| formula | symmetry | lab value | theory | energy of formation [eV/atom] |
|---|---|---|---|---|
| rhombohedral Sr₃Ag₂ | R3̄, no. 148 | - | r2SCAN | -0.24 |
| two-layer pseudowollastonite (calcium metasilicate) | - | formation enthalpy = -1631.8 kJ/mol (α, 298 K) | HSE06 | -3.12 |
| trigonal scandium tellurate (Sc₂TeO₆) | P321, no. 150 | - | HSE06 | -2.57 |
| orthorhombic DyAsTe | Pnma, no. 62 | - | vdW-DF-cx | -1.25 |